| crystal | space group | functional | result | expt. |
|---|---|---|---|---|
| TaW2B6 | P6/mmm | MACE-MPA-0 (machine-learned potential) | V/N 8.9 Å3/atom | - |
| C40 TaSi2 | P6422 | PET-OMAD-S (machine-learned potential) | ΔE_f -0.58 eV atom⁻¹ | formation enthalpy -28 kcal/mol (C40) |
| Zr2CoNiSi4 | Pm | CHGNet 0.3.0 (machine-learned potential) | V/N 14.9 Å3/atom | - |
| nickelous oxide | P4_2/mnm | r²SCAN | calculated band gap 0.00 eV | NiO (phase not stated): band gap 3.7 eV (from high-temperature measurements, conductivity and photoconductivity) |